W₃Ru₃AlSi₂ (space group P-62m, No. 189), at 8 GPa
functional: LAK
DOS at EF: 0.702 states/eV per atom

RbAu₅ (space group P6/mmm, No. 191), in the unit cell of KAu₅
functional: DFT (PBEsol)
DOS at EF: 0.231 states/eV per atom

TaMo (space group Cmmm, No. 65)
functional: DFT (r2SCAN)
DOS at EF: 0.699 states/eV per atom
mean Fermi velocity ⟨vF⟩: 6.782 10⁵ m/s
arithmetic mean of the Voigt and Reuss shear moduli: 79.60 GPa
Hill-averaged Young's modulus: 214.7 GPa
ν_VRH: 0.348
vL (polycrystal): 4.984 km s⁻¹

CoNi₃Sn₄ (space group R3, No. 146)
functional: DFT (PBEsol)
DOS at EF: 0.565 states/eV per atom